amorphous InGaZnO₄ quenched at 270 K/ps, Zn atom (bonded to 4 O; 3.19 Å from the defect) (the higher in coupling of 2 such) at an O vacancy holding two H (charge +2; as one H on metal and a hydroxyl; the missing O was bonded to 3 Zn; nearest metals Zn at 1.8 Å, Zn at 2.2 Å, Zn at 2.5 Å, Zn at 3.2 Å and In at 3.7 Å) by HSE06 on r2SCAN geometries (remark: such values missed their lab check; a learned potential made the glass) -> C_Q(⁶⁷Zn) 25.3 MHz